Relaxed structures from a DFT study of interstitial Al in Zn4SeS3 (P-43m)

They can include metastable forms and reference structures, such as a clean host or a free molecule. Learned potentials proposed many of the starting structures, and made any amorphous part.

A periodic cell (AlS18Se6Zn24, charge +3), relaxed in r2SCAN with forces of up to 0.29 eV/Å left:
49
Lattice="-5.4591 -5.4591 5.4591 -5.4591 5.4591 5.4591 -5.4591 0 -10.9182" pbc="T T T"
Zn -6.933 1.404 -6.884
Se -5.443 0.066 -5.508
S -8.24 2.728 -5.5
S -8.133 -2.787 -5.386
Se -10.926 -0.019 -5.449
Zn -9.791 -4.042 -4.068
Zn -6.873 -1.151 -4.061
Zn -9.543 1.408 -4.111
S -2.727 0.007 -2.762
S -10.921 2.758 -2.788
S -11.003 -2.679 -2.712
S -8.239 0.065 -2.703
S -5.454 2.721 -2.711
Zn -12.327 1.38 -1.624
Zn -9.432 -1.508 -1.534
Zn -6.837 1.407 -1.39
Zn -9.671 3.9 -1.262
Zn -6.879 -4.046 -1.161
Zn -3.877 -1.232 -1.239
S -8.247 -2.681 0.035
Se -10.934 0.024 0.01
Se -5.488 -0.015 -0.01
Se -0.049 -0.015 -0.05
S -8.146 2.765 -0.01
Zn -9.53 -4.052 1.433
Zn -12.322 -1.611 1.373
Zn -6.859 -1.39 1.41
Zn -1.442 -1.383 1.361
Al -12.305 1.376 1.365
Zn -9.298 1.388 1.4
Zn -4.084 1.422 1.357
Zn -6.814 4.074 1.435
S -5.479 -2.748 2.697
S -2.738 0.015 2.683
S -13.608 0.087 2.656
S -11.012 2.676 2.653
S -5.461 2.71 2.719
S -8.158 -0.013 2.76
Zn -4.253 -1.219 3.837
Zn -6.883 -4.031 4.042
Zn -4.101 4.066 4.021
Zn -9.508 -1.399 4.054
Zn -6.831 1.409 4.064
S -8.208 -2.736 5.431
Se -10.898 -0.024 5.463
S -8.188 2.701 5.451
Zn -6.926 -1.393 6.806
Zn -9.538 1.41 6.838
S -8.235 -0.013 8.15

A periodic cell (AlS18Se6Zn24, charge +1), relaxed in r2SCAN:
49
Lattice="-5.4591 -5.4591 5.4591 -5.4591 5.4591 5.4591 -5.4591 0 -10.9182" pbc="T T T"
S -8.184 0.01 -8.185
Zn -6.859 1.364 -6.841
Se -5.429 0.016 -5.451
S -8.178 -2.649 -5.44
Se -10.917 0.015 -5.444
S -8.181 2.689 -5.443
Zn -6.816 -1.353 -4.032
Zn -9.498 1.36 -4.043
Zn -9.649 -3.919 -3.935
S -10.851 2.801 -2.775
S -5.432 -2.709 -2.727
S -8.157 0.016 -2.708
S -2.711 -0.001 -2.729
S -5.39 2.686 -2.669
S -10.97 -2.64 -2.641
Zn -12.169 1.503 -1.477
Zn -6.808 -4.016 -1.375
Zn -9.426 -1.392 -1.372
Zn -4.04 -1.386 -1.4
Zn -6.842 1.39 -1.357
Zn -9.486 4.076 -1.352
S -8.15 -2.73 0.024
Al -13.651 0.032 0.023
Se -10.791 0.03 0.029
Se -5.441 -0.014 0.008
Se -0.075 0.027 0.003
S -8.155 2.746 0.007
Zn -9.473 -4.067 1.399
Zn -6.838 -1.387 1.42
Zn -1.446 -1.397 1.405
Zn -4.041 1.383 1.379
Zn -6.849 4.092 1.387
Zn -12.17 -1.465 1.507
Zn -9.434 1.45 1.457
S -5.445 -2.712 2.743
S -5.494 2.685 2.684
S -13.64 0.036 2.792
S -8.161 -0.002 2.752
Zn -6.89 -4.012 4.024
Zn -4.154 3.981 3.957
Zn -9.483 -1.378 4.088
Zn -4.069 -1.355 4.057
Zn -6.866 1.395 4.083
S -8.182 -2.725 5.469
Se -10.9 0.01 5.459
S -8.182 2.739 5.454
Zn -6.868 -1.381 6.83
Zn -9.536 1.446 6.837
S -8.182 0.031 8.132

A periodic cell (AlS18Se6Zn24, charge -1), relaxed in r2SCAN with forces of up to 0.10 eV/Å left:
49
Lattice="-5.4591 -5.4591 5.4591 -5.4591 5.4591 5.4591 -5.4591 0 -10.9182" pbc="T T T"
Zn -6.765 1.404 -6.97
S -7.97 -2.128 -5.688
Se -5.192 0.134 -5.597
S -8.138 2.647 -5.522
Se -10.961 5.315 -5.33
Zn -6.578 -1.129 -4.104
Zn -9.52 1.463 -4.019
Zn -12.343 3.892 -3.931
Zn -8.871 -2.847 -3.65
S -5.375 -2.65 -2.781
S -11.012 -2.477 -2.729
S -2.566 -0.027 -2.669
S -8.104 0.061 -2.743
S -5.226 2.545 -2.693
S -11.044 2.505 -2.63
Zn -7.336 -3.877 -1.987
Zn -3.994 -1.394 -1.4
Zn -6.795 1.408 -1.36
Zn -9.442 -1.32 -1.341
Zn -9.648 3.706 -1.305
Zn -12.877 1.097 -0.828
S -8.079 -2.683 -0.015
Se -5.396 -0.014 0.014
Se -10.828 -0.014 0.088
S -8.13 2.624 0.107
Al -14.186 0.27 1.086
Zn -12.007 -1.736 1.314
Zn -4.021 1.47 1.326
Zn -6.767 4.103 1.317
Zn -9.237 -4.091 1.395
Zn -6.803 -1.39 1.426
Zn -9.46 1.362 1.501
S -2.686 0.096 2.608
S -5.457 2.717 2.682
S -5.42 -2.712 2.766
S -8.134 -0.031 2.777
S -13.43 -0.776 2.902
Zn -4.106 -1.175 3.933
Zn -4.081 4.02 4.029
Zn -6.765 -4.029 4.147
Zn -9.532 -1.357 4.096
Zn -6.87 1.45 4.055
Se -11.033 0.102 5.283
S -8.14 -2.664 5.447
Se -5.467 0.093 5.45
S -8.218 2.704 5.475
Zn -9.64 1.365 6.773
Zn -6.93 -1.233 6.851
S -8.33 0.041 8.168

A periodic cell (AlS18Se6Zn24, charge -3), relaxed in r2SCAN:
49
Lattice="-5.4591 -5.4591 5.4591 -5.4591 5.4591 5.4591 -5.4591 0 -10.9182" pbc="T T T"
S -8.129 -0.179 -8.135
Zn -6.713 1.296 -6.927
Zn -9.57 -1.311 -6.706
S -8.064 -2.552 -5.384
Se -5.318 -0.068 -5.419
S -8.027 2.287 -5.318
Se -11.069 -0.182 -5.218
Zn -9.171 -4.242 -4.167
Zn -12.236 4.029 -4.113
Zn -9.51 1.194 -4.011
Zn -6.78 -1.295 -3.944
Zn -12.882 -1.871 -3.396
S -2.698 -0.008 -2.8
S -5.564 2.759 -2.842
S -10.649 2.9 -2.831
S -10.716 -2.807 -2.664
S -5.408 -2.712 -2.664
S -13.426 0.627 -2.73
S -8.132 -0.048 -2.561
Zn -4.015 -1.328 -1.418
Zn -6.714 1.412 -1.393
Zn -12.034 1.79 -1.354
Zn -9.321 4.104 -1.35
Zn -9.52 -1.441 -1.3
Zn -6.756 -3.981 -1.211
Al -14.754 -0.255 -0.989
Se -10.898 0.085 -0.012
Se -5.297 0.057 0.035
S -8.119 2.688 0.014
S -8.126 -2.67 0.126
Zn -13.091 -0.869 0.717
Zn -6.814 -1.23 1.405
Zn -9.498 1.426 1.418
Zn -9.546 -3.999 1.453
Zn -3.719 1.572 1.528
Zn -6.799 3.987 1.458
S -5.771 2.288 2.596
S -5.459 -2.596 2.729
S -8.295 -0.029 2.746
S -13.429 0.052 2.945
Zn -3.814 3.089 3.588
Zn -7.022 -3.873 3.872
Zn -9.728 -1.415 3.947
Zn -6.914 1.172 4.218
S -8.295 -2.594 5.235
S -8.13 2.792 5.377
Se -5.847 -4.976 5.645
Se -10.84 0.024 5.613
Zn -9.487 1.626 6.852

A periodic cell (AlS18Se6Zn24, charge -2, atomic moments summing to 0.5 μB), relaxed in r2SCAN:
49
Lattice="-5.4591 -5.4591 5.4591 -5.4591 5.4591 5.4591 -5.4591 0 -10.9182" pbc="T T T"
S -8.14 -0.126 -8.2
Zn -6.74 1.26 -6.884
Zn -9.543 -1.31 -6.746
S -8.126 -2.609 -5.382
Se -5.318 -0.083 -5.426
S -8.078 2.219 -5.271
Se -11.079 -0.214 -5.249
Zn -12.221 4.027 -4.109
Zn -9.445 -3.974 -3.96
Zn -6.797 -1.33 -3.977
Zn -9.579 1.149 -3.971
Zn -12.899 -1.682 -3.434
S -13.411 0.727 -2.869
S -2.694 0.049 -2.758
S -10.668 2.881 -2.79
S -10.833 -2.716 -2.59
S -8.136 -0.07 -2.583
Zn -4.018 -1.316 -1.451
Zn -6.768 1.437 -1.421
Zn -9.295 4.117 -1.376
Zn -6.774 -4.025 -1.308
Zn -9.47 -1.42 -1.267
Zn -12.034 1.745 -1.307
Al -14.421 -0.275 -1.093
Se -5.416 -0.005 -0.005
Se -10.811 0.112 0.015
S -8.079 2.743 0.035
S -8.133 -2.738 0.093
Zn -12.973 -0.921 0.708
Zn -6.882 -1.298 1.42
Zn -9.436 1.449 1.437
Zn -3.98 1.388 1.413
Zn -9.566 -3.999 1.464
Zn -6.787 4.051 1.489
S -11.009 -2.678 2.647
S -5.688 2.416 2.709
S -5.498 -2.593 2.758
S -8.265 -0.035 2.781
S -13.532 0.101 2.791
S -10.86 2.747 2.77
Zn -3.613 2.946 3.609
Zn -6.971 -3.895 4.013
Zn -9.665 -1.451 4.003
Zn -6.904 1.196 4.223
S -8.304 -2.672 5.397
S -8.142 2.831 5.358
Se -5.595 -5.162 5.516
Se -10.852 0.031 5.568
Zn -9.581 1.699 6.787

A periodic cell (AlS18Se6Zn24, atomic moments summing to 0.5 μB), relaxed in r2SCAN with forces of up to 0.16 eV/Å left:
49
Lattice="-5.4591 -5.4591 5.4591 -5.4591 5.4591 5.4591 -5.4591 0 -10.9182" pbc="T T T"
Zn -9.53 -1.509 -6.846
Zn -6.998 1.244 -6.826
S -8.233 2.848 -5.685
S -8.214 -2.959 -5.573
Se -10.865 -0.077 -5.396
Se -5.505 -0.091 -5.433
Zn -9.744 1.735 -4.275
Zn -6.678 -1.84 -4.241
Zn -9.525 -4.189 -4.058
Zn -12.281 -1.516 -4.017
Zn -4.123 1.266 -3.948
S -7.894 1.297 -3.031
S -11.021 -2.976 -2.715
Al -8.205 -0.776 -2.704
S -11.055 2.792 -2.715
S -2.749 -0.061 -2.642
Zn -12.281 1.241 -1.481
Zn -4.077 -1.506 -1.423
Zn -9.535 4.02 -1.388
Zn -9.717 -1.79 -1.198
Zn -6.646 1.735 -1.181
Se -5.519 -0.081 -0.061
Se -10.918 -0.098 0.018
S -8.191 -2.96 0.114
S -8.216 2.779 0.126
Zn -12.333 -1.527 1.417
Zn -6.867 -1.516 1.385
Zn -1.494 -1.39 1.375
Zn -9.407 1.225 1.388
Zn -4.113 1.332 1.374
Zn -6.874 4.072 1.482
S -5.467 -2.807 2.73
S -13.65 -0.103 2.728
S -8.051 -0.059 2.746
S -2.847 -0.086 2.717
S -10.806 2.487 2.745
S -5.475 2.677 2.706
S -10.695 -2.601 2.781
Zn -6.872 -4.094 4.085
Zn -9.362 -1.344 4.136
Zn -12.328 1.276 4.063
Zn -6.795 1.352 4.094
S -8.188 2.672 5.439
Se -5.489 5.389 5.432
S -8.173 -2.796 5.502
Se -10.91 -0.069 5.49
Zn -9.526 1.377 6.824
S -8.17 -0.037 8.071
Zn -9.564 -1.335 9.359

A periodic cell (AlS18Se6Zn24, charge +2, atomic moments summing to 0.5 μB), relaxed in r2SCAN:
49
Lattice="-5.4591 -5.4591 5.4591 -5.4591 5.4591 5.4591 -5.4591 0 -10.9182" pbc="T T T"
Zn -6.91 1.398 -6.881
S -8.212 -2.698 -5.476
Se -5.445 0.047 -5.5
S -8.229 2.72 -5.49
Zn -9.739 -4.046 -4.074
Zn -6.869 -1.185 -4.062
Zn -9.56 1.409 -4.098
S -2.72 0.023 -2.753
S -10.94 2.747 -2.77
S -10.982 -2.692 -2.723
S -5.461 -2.71 -2.733
S -8.23 0.06 -2.715
S -5.453 2.715 -2.717
Zn -12.352 1.393 -1.589
Zn -9.456 -1.478 -1.499
Zn -6.844 1.406 -1.385
Zn -3.95 -1.309 -1.328
Zn -9.595 3.96 -1.342
Zn -6.876 -4.049 -1.21
S -8.226 -2.691 0.025
Se -10.927 -0.005 -0.017
Se -5.467 -0.002 -0.014
S -8.164 2.749 -0.001
Zn -9.522 -4.058 1.415
Zn -12.33 -1.576 1.389
Zn -6.846 -1.376 1.395
Zn -1.437 -1.376 1.373
Al -12.331 1.412 1.385
Zn -9.347 1.387 1.403
Zn -4.084 1.42 1.371
Zn -6.843 4.077 1.424
S -5.48 -2.735 2.691
S -13.677 -0.011 2.727
S -2.741 0.025 2.688
S -5.474 2.72 2.717
S -8.174 -0.019 2.752
Zn -4.161 -1.305 3.919
Zn -6.872 -4.031 4.042
Zn -4.097 4.05 4.026
Zn -9.507 -1.411 4.057
Zn -6.853 1.411 4.06
S -8.2 -2.735 5.443
Se -5.494 5.444 5.413
Se -10.904 -0.024 5.455
Se -5.474 -0.009 5.45
S -8.186 2.72 5.457
Zn -6.908 -1.385 6.815
Zn -9.539 1.417 6.832
S -8.24 -0.016 8.155

A periodic cell (AlS18Se6Zn24, charge +2, atomic moments summing to 0.6 μB), relaxed in r2SCAN with forces of up to 0.14 eV/Å left:
49
Lattice="-5.4591 -5.4591 5.4591 -5.4591 5.4591 5.4591 -5.4591 0 -10.9182" pbc="T T T"
S -8.191 -0.051 -8.17
Zn -6.859 1.366 -6.891
Zn -9.517 3.992 -6.852
Zn -9.477 -1.47 -6.835
Se -5.46 -0.066 -5.463
S -8.187 2.647 -5.463
S -8.154 -2.819 -5.445
Se -10.871 5.356 -5.404
Zn -12.275 -1.464 -4.058
Zn -9.49 1.286 -4.092
Zn -9.505 -4.109 -4.047
Zn -6.872 -1.494 -4.049
Zn -12.331 4.013 -4.033
Zn -4.111 1.348 -3.869
S -10.958 2.566 -2.775
S -10.888 -2.801 -2.725
S -13.61 -0.117 -2.696
S -8.16 -0.086 -2.728
S -5.473 2.677 -2.656
S -2.655 -0.09 -2.629
Zn -9.503 -1.479 -1.416
Zn -6.805 1.233 -1.391
Zn -12.313 1.277 -1.358
Zn -9.628 3.765 -1.44
Zn -3.996 -1.496 -1.294
Zn -8.343 -5.3 -0.3
S -8.144 -2.825 -0.001
Se -10.89 -0.113 0.021
Se -5.432 -0.113 0.038
S -8.135 2.579 0.031
Al -6.908 4.08 1.327
Zn -12.3 -1.518 1.381
Zn -9.476 1.22 1.423
Zn -4.054 1.329 1.406
Zn -6.795 -1.503 1.464
S -5.546 2.742 2.645
S -10.768 2.737 2.659
S -5.407 -2.826 2.767
S -13.606 -0.071 2.757
S -8.148 -0.112 2.756
Zn -12.034 1.46 3.967
Zn -9.421 -1.527 4.079
Zn -6.842 1.328 4.063
Zn -6.754 -4.106 4.16
Se -5.441 -0.076 5.436
S -8.152 -2.826 5.499
Se -10.799 -0.067 5.481
S -8.143 2.627 5.495
Zn -9.415 1.342 6.955

A periodic cell (AlS18Se6Zn24, charge +1), relaxed in r2SCAN with forces of up to 0.12 eV/Å left:
49
Lattice="-5.4591 -5.4591 5.4591 -5.4591 5.4591 5.4591 -5.4591 0 -10.9182" pbc="T T T"
S -8.728 0.568 -7.606
Al -7.212 -1.028 -7.389
Zn -6.822 1.753 -6.759
Se -5.492 -0.08 -5.659
S -8.127 -2.686 -5.641
S -8.171 2.884 -5.34
Zn -9.269 1.185 -4.173
Zn -9.543 -4.11 -4.092
Zn -6.747 -1.506 -4.071
Zn -12.112 3.717 -4.097
S -10.873 -2.697 -2.783
S -8.022 -0.13 -2.759
S -2.79 -0.006 -2.779
S -10.575 2.41 -2.772
S -5.443 2.703 -2.748
Zn -12.195 1.28 -1.507
Zn -9.371 3.949 -1.525
Zn -6.8 -4.053 -1.399
Zn -9.464 -1.394 -1.434
Zn -4.034 -1.427 -1.411
Zn -6.794 1.349 -1.404
S -8.185 -2.761 -0.039
Se -5.426 -0.06 0.012
Se -10.854 -0.031 -0.009
Se -0.057 -0.03 0.03
S -8.12 2.702 -0.03
Zn -9.508 -4.027 1.375
Zn -6.87 -1.438 1.373
Zn -9.429 1.356 1.356
Zn -4.17 1.476 1.356
Zn -6.883 4.108 1.361
Zn -12.248 -1.32 1.463
S -5.507 -2.812 2.691
S -8.158 -0.052 2.709
S -13.613 0.069 2.713
S -10.833 2.662 2.693
S -5.544 2.811 2.715
Zn -9.499 -1.422 4.046
Zn -6.848 1.379 4.008
Zn -6.915 -4.124 4.051
Zn -4.117 4.064 4.083
Zn -4.444 -1.448 4.155
Se -10.889 -0.013 5.436
S -8.166 2.678 5.415
S -8.209 -2.774 5.456
Se -5.603 0 5.59
Zn -9.481 1.379 6.834
Zn -6.973 -1.439 6.903
S -8.233 -0.024 8.22

A periodic cell (AlS18Se6Zn24, charge +1), relaxed in r2SCAN with forces of up to 0.14 eV/Å left:
49
Lattice="-5.4591 -5.4591 5.4591 -5.4591 5.4591 5.4591 -5.4591 0 -10.9182" pbc="T T T"
Zn -6.857 -1.362 -9.485
Zn -6.876 1.408 -6.86
Zn -9.495 -1.345 -6.795
Zn -9.537 4.058 -6.834
Se -5.49 -0.003 -5.463
S -8.212 2.721 -5.469
S -8.198 -2.714 -5.428
Se -10.936 0.026 -5.437
Zn -9.568 -4.022 -4.077
Zn -9.539 1.425 -4.052
Zn -6.906 -1.358 -4.049
S -2.634 0.121 -2.845
S -10.951 -2.722 -2.732
S -5.453 -2.695 -2.743
S -13.639 -0.017 -2.694
S -8.218 0.03 -2.72
S -10.958 2.722 -2.728
Zn -3.897 -1.174 -1.534
Zn -9.59 -1.351 -1.439
Zn -12.343 1.429 -1.377
Zn -6.906 1.473 -1.436
Zn -9.59 4.036 -1.395
Al -5.442 -2.688 -0.13
S -8.275 -2.696 -0.046
Se -10.954 0.022 0.005
Se -0.016 0.001 0.003
Se -5.451 0.125 -0.033
S -8.236 2.741 -0.004
Zn -9.58 -4.027 1.351
Zn -12.34 -1.414 1.354
Zn -9.539 1.404 1.381
Zn -4.04 1.461 1.433
Zn -6.86 3.994 1.377
Zn -6.906 -1.311 1.469
S -10.942 -2.714 2.689
S -13.745 -0.065 2.662
S -2.748 0.019 2.733
S -5.468 2.744 2.745
S -5.452 -2.681 2.831
S -8.222 0.038 2.751
Zn -9.511 -1.461 4.022
Zn -12.506 1.227 4.018
Zn -6.838 -4.018 4.109
Zn -6.84 1.413 4.064
Se -10.917 -0.083 5.431
S -8.159 2.78 5.432
S -8.183 -2.71 5.461
Zn -6.862 -1.392 6.856
Zn -9.497 1.352 6.974

A periodic cell (AlS18Se6Zn24, atomic moments summing to 0.5 μB), relaxed in r2SCAN with forces of up to 0.16 eV/Å left:
49
Lattice="-5.4591 -5.4591 5.4591 -5.4591 5.4591 5.4591 -5.4591 0 -10.9182" pbc="T T T"
Zn -6.817 1.355 -6.883
Zn -9.475 4.043 -6.812
S -8.231 -2.556 -5.665
Se -5.444 -0.044 -5.452
S -8.172 2.632 -5.483
Zn -9.715 -3.716 -4.223
Zn -3.923 1.245 -4.082
Zn -6.865 -1.459 -4.046
Zn -9.499 1.359 -4.035
Zn -12.255 4.027 -3.983
S -7.832 -4.114 -3.058
S -11.028 -2.603 -2.698
S -5.183 -2.493 -2.675
S -8.165 -0.033 -2.716
S -2.537 0.008 -2.709
S -5.287 2.487 -2.693
S -10.939 2.614 -2.683
Zn -9.538 -1.348 -1.38
Zn -6.829 1.311 -1.359
Zn -12.416 1.354 -1.372
Zn -3.85 -1.255 -1.302
Zn -6.65 -3.496 -1.206
Zn -9.593 3.765 -1.182
Se -10.966 -0.022 0.047
Se -16.315 -0.011 0.07
Se -5.403 -0.013 0.074
S -8.225 -2.589 0.152
S -8.159 2.486 0.178
Zn -12.125 -1.729 1.344
Zn -4.033 1.447 1.406
Zn -6.85 3.958 1.414
Zn -6.863 -1.307 1.504
Zn -9.585 1.296 1.557
S -5.458 -2.717 2.699
S -2.682 0.046 2.66
S -5.417 2.728 2.77
S -8.191 -0.007 2.864
Al -13.205 -0.625 3.239
Zn -4.086 -1.276 3.912
Zn -9.5 -1.492 4.05
Zn -6.757 -4.033 4.109
Zn -6.837 1.428 4.106
Se -11.062 -0.046 5.303
S -8.153 -2.727 5.473
Se -5.453 0.003 5.454
S -8.144 2.729 5.52
Zn -9.585 1.397 6.801
Zn -6.919 -1.316 6.853
S -8.288 0.01 8.163

A periodic cell (AlS18Se6Zn24, atomic moments summing to 0.5 μB), relaxed in r2SCAN with forces of up to 0.16 eV/Å left:
49
Lattice="-5.4591 -5.4591 5.4591 -5.4591 5.4591 5.4591 -5.4591 0 -10.9182" pbc="T T T"
S -8.209 -0.129 -8.047
Zn -9.549 -1.538 -6.768
Zn -6.883 1.361 -6.814
S -8.246 2.699 -5.475
Se -10.945 -0.059 -5.421
Se -5.48 -0.049 -5.434
S -8.184 -2.752 -5.35
Zn -4.054 1.34 -4.051
Zn -9.549 1.361 -4.064
Zn -9.528 -4.06 -4.002
Zn -6.879 -1.392 -3.992
Zn -12.129 -1.278 -3.681
S -5.585 2.67 -2.872
S -2.734 -0.172 -2.838
S -5.489 -2.735 -2.695
S -8.221 -0.014 -2.699
S -10.927 2.721 -2.738
S -13.649 0.065 -2.565
S -10.809 -2.779 -2.542
Zn -4.059 -1.433 -1.381
Zn -6.863 1.371 -1.411
Zn -9.557 4.089 -1.443
Zn -9.425 -1.415 -1.268
Zn -12.303 1.472 -1.325
S -8.196 2.753 -0.122
Se -5.495 -0.058 -0.001
Se -10.924 0.002 0.003
Se -0.059 0.036 0.048
S -8.128 -2.8 0.081
Zn -12.402 -1.392 1.324
Zn -9.582 1.561 1.281
Zn -6.839 3.915 1.335
Zn -1.438 -1.412 1.43
Zn -6.846 -1.448 1.496
Zn -4.246 1.152 1.664
S -8.225 0.217 2.522
S -5.224 -2.822 2.571
S -13.643 -0.008 2.734
S -5.545 2.702 2.844
Zn -9.724 -1.226 3.615
Zn -6.657 -4.309 3.705
S -7.837 -2.407 4.09
Zn -12.291 1.347 4.101
Zn -6.924 1.327 4.091
Zn -4.115 4.058 4.111
Se -10.835 -0.115 5.438
S -8.153 2.729 5.441
Al -8.27 -2.726 6.144
Zn -9.35 1.298 6.768

A periodic cell (AlS18Se6Zn24, charge -1), relaxed in r2SCAN with forces of up to 0.17 eV/Å left:
49
Lattice="-5.4591 -5.4591 5.4591 -5.4591 5.4591 5.4591 -5.4591 0 -10.9182" pbc="T T T"
Zn -6.94 1.352 -6.849
S -8.173 2.734 -5.45
Se -10.911 5.448 -5.463
Zn -9.931 -2.016 -5.42
Se -5.508 -0.011 -5.433
Se -10.928 0.194 -5.278
S -7.935 -2.954 -4.825
Zn -12.296 4.013 -4.073
Zn -9.469 1.536 -3.932
Zn -9.511 -4.341 -3.837
Zn -6.739 -1.313 -3.797
S -10.993 -2.782 -2.77
S -8.202 0.066 -2.653
S -2.602 0.086 -2.732
S -10.904 2.812 -2.651
Zn -12.975 2.053 -1.727
Zn -3.887 -1.332 -1.483
Zn -6.823 -4.064 -1.435
Zn -9.67 -1.35 -1.427
Zn -6.831 1.51 -1.437
Zn -9.517 4.006 -1.264
S -8.304 -2.763 -0.185
Se -11.029 0.116 -0.131
Se -5.399 0.06 -0.146
S -8.163 2.691 0.06
Zn -7.026 -1.278 1.022
Zn -4.064 1.518 1.247
Zn -12.227 -1.35 1.312
Zn -9.579 1.327 1.337
Zn -9.442 -4.13 1.375
Zn -6.879 4.107 1.413
S -5.667 -2.857 2.029
S -10.883 -2.755 2.609
S -8.137 -0.025 2.625
S -2.836 0.067 2.589
S -5.444 2.731 2.671
S -10.771 2.714 2.815
S -13.575 -0.182 2.862
Al -3.915 -1.962 3.118
Zn -9.464 -1.455 3.89
Zn -6.802 1.361 3.955
Zn -4.087 4.015 4.077
Zn -6.128 -3.378 4.321
Se -10.899 -0.144 5.307
S -8.129 -2.655 5.36
S -8.102 2.7 5.37
Zn -9.418 1.217 6.61
Zn -6.96 -1.333 6.883
S -8.273 -0.039 8.216

A periodic cell (AlS18Se6Zn24, charge -1), relaxed in r2SCAN with forces of up to 0.12 eV/Å left:
49
Lattice="-5.4591 -5.4591 5.4591 -5.4591 5.4591 5.4591 -5.4591 0 -10.9182" pbc="T T T"
S -8.144 -0.296 -8.201
Zn -7.169 1.462 -6.88
Se -5.642 0.067 -5.466
S -8.265 -2.715 -5.365
Se -11.005 -0.166 -5.269
S -8.171 2.769 -5.13
Zn -4.226 1.438 -4.066
Zn -9.645 -4.034 -4.011
Zn -6.93 -1.357 -4.012
Zn -9.589 1.322 -3.981
S -2.9 0.026 -2.807
S -5.522 -2.683 -2.723
S -10.887 2.746 -2.701
S -11.021 -2.764 -2.635
S -8.26 -0.039 -2.63
S -13.581 0.288 -2.641
S -5.551 2.717 -2.635
Zn -6.912 -3.964 -1.365
Zn -4.116 -1.383 -1.392
Zn -9.64 4.171 -1.366
Zn -9.64 -1.407 -1.334
Zn -6.996 1.44 -1.346
Zn -12.269 1.568 -1.284
Zn -14.64 -1.101 -1.071
S -8.362 2.777 -0.05
Se -5.564 0.021 0.045
Se -0.085 -0.029 -0.015
S -8.279 -2.706 0.051
Se -10.989 0.022 0.087
Zn -3.735 1.077 1.139
Zn -6.949 4.126 1.303
Zn -9.552 1.432 1.447
Zn -6.973 -1.381 1.469
Zn -12.335 -1.314 1.613
S -5.516 -2.704 2.712
Al -5.814 2.682 2.725
S -3.617 2.739 2.748
S -8.331 -0.053 2.772
S -13.734 0.098 2.805
Zn -6.873 -4.151 3.86
Zn -9.611 -1.434 4.104
Zn -4.159 -1.431 4.122
Zn -6.879 1.22 4.182
S -8.126 -2.817 5.22
Se -10.964 0.086 5.425
S -8.293 2.69 5.446
Zn -6.851 3.854 6.806
Zn -9.582 1.444 6.886
Zn -7.122 -1.518 7.006

A periodic cell (AlS18Se6Zn24, charge -2, atomic moments summing to 0.4 μB), relaxed in r2SCAN with forces of up to 0.13 eV/Å left:
49
Lattice="-5.4591 -5.4591 5.4591 -5.4591 5.4591 5.4591 -5.4591 0 -10.9182" pbc="T T T"
Zn -9.393 -1.386 -6.975
Zn -6.929 1.684 -6.975
Zn -9.805 3.692 -6.57
Se -10.759 0.076 -5.592
S -8.063 -2.604 -5.466
Se -5.485 0.155 -5.542
S -8.196 2.641 -5.129
Zn -12.037 -1.51 -4.323
Zn -9.318 -4.059 -4.184
Zn -6.817 -1.247 -4.076
Zn -9.582 1.346 -3.862
Al -13.441 0.171 -2.934
S -10.622 -2.756 -2.827
S -2.743 0.045 -2.845
S -5.439 -2.617 -2.743
S -5.43 2.712 -2.717
S -10.894 2.852 -2.707
S -8.144 0.014 -2.632
Zn -6.834 -3.987 -1.445
Zn -9.466 -1.396 -1.369
Zn -4.045 -1.257 -1.413
Zn -6.844 1.45 -1.355
Zn -9.53 4.193 -1.443
Zn -12.25 1.377 -1.344
S -8.257 2.778 -0.062
S -8.104 -2.676 0.019
Se -5.391 0.145 0.045
Se -10.819 -0.006 0.087
Zn -9.512 -3.994 1.332
Zn -6.921 4.068 1.337
Zn -12.259 -1.392 1.449
Zn -6.827 -1.258 1.397
Zn -1.367 -1.338 1.353
Zn -9.499 1.467 1.431
Zn -3.965 1.671 1.471
S -5.428 -2.619 2.619
S -13.571 0.044 2.698
S -8.242 0.015 2.743
S -2.662 0.056 2.661
S -5.808 2.642 2.736
Zn -6.757 -4.071 3.823
Zn -9.5 -1.42 4.045
Zn -7.038 1.358 4.174
S -8.057 -2.789 5.185
Se -5.399 -5.393 5.379
Se -10.988 -0.024 5.352
S -8.242 2.87 5.425
Zn -9.561 1.356 6.778
S -8.25 -2.051 8.233

A periodic cell (AlS18Se6Zn24, charge +1), relaxed in r2SCAN with forces of up to 0.12 eV/Å left:
49
Lattice="-5.4591 -5.4591 5.4591 -5.4591 5.4591 5.4591 -5.4591 0 -10.9182" pbc="T T T"
Zn -6.886 1.365 -6.884
Zn -9.485 -1.469 -6.849
S -8.163 -2.81 -5.453
Se -5.508 -0.06 -5.476
S -8.215 2.661 -5.473
Se -10.848 5.356 -5.393
Zn -6.862 -1.495 -4.06
Zn -9.504 1.298 -4.09
Zn -9.486 -4.112 -4.036
Zn -12.269 -1.459 -4.046
Zn -12.314 4.02 -4.031
Zn -4.088 1.31 -3.86
S -8.178 -0.101 -2.756
S -10.889 -2.805 -2.719
S -13.6 -0.119 -2.68
S -10.951 2.583 -2.749
S -5.469 2.671 -2.662
S -2.657 -0.06 -2.527
Zn -9.497 -1.477 -1.405
Zn -6.804 1.2 -1.416
Zn -9.586 3.759 -1.385
Zn -3.986 -1.498 -1.287
Zn -12.309 1.281 -1.349
Zn -8.327 -5.327 -0.249
S -8.14 -2.799 -0.012
Se -10.906 -0.125 0.022
Se -5.423 -0.117 0.039
S -8.149 2.456 0.014
Al -7.037 4.197 1.208
Zn -12.318 -1.511 1.388
Zn -6.799 -1.513 1.442
Zn -9.484 1.189 1.433
Zn -4.092 1.36 1.417
S -5.596 2.795 2.589
S -13.593 -0.056 2.735
S -2.745 -0.045 2.732
S -10.766 2.728 2.664
S -5.407 -2.839 2.763
S -8.125 -0.123 2.755
Zn -12.005 1.418 4.006
Zn -6.826 1.359 4.023
Zn -4.101 3.976 4.027
Zn -9.4 -1.531 4.078
Zn -6.743 -4.108 4.196
Se -5.448 -0.067 5.426
S -8.143 -2.822 5.522
Se -10.693 -0.062 5.482
S -8.115 2.634 5.5
Zn -9.385 1.338 6.951
